Simulation summary

## MoF3/Mo(111)
detailed balance with unit sticking on rev-vdW-DF2 results
remark: this method missed its lab check on binding energies
log10 of the desorption rate constant in s⁻¹ at 200 °C: -46.6
log10 of the desorption rate constant in s⁻¹ at 300 °C: -35.3
log10 of the desorption rate constant in s⁻¹ at 400 °C: -27.4